First-principles data

formula	system	theory	remark	isotropic ¹⁷O hyperfine coupling [MHz]	principal ¹⁷O hyperfine value (smallest in size) [MHz]	principal ¹⁷O hyperfine value (middle in size) [MHz]	principal ¹⁷O hyperfine value (largest in size) [MHz]
low-density a-InGaZnO₄ (ρ = 4.75 g/cm³)	O atom (neighbours Ga at 1.85 Å (which has 4 O), In at 2.20 Å (4 O), In at 2.22 Å (5 O), In at 2.32 Å (4 O); 2.76 Å from the defect) at an O vacancy holding one H (charge 0; as H on metal; the missing O was bonded to 1 In, 1 Ga and 1 Zn; nearest metals In at 1.7 Å, Zn at 2.2 Å, Zn at 3.2 Å, In at 3.4 Å and Ga at 3.4 Å)	r2SCAN meta-GGA	not checked against measurements; a learned potential made the glass; this form is never the stable one in HSE06	-52.2	-43.4	-43.7	-69.5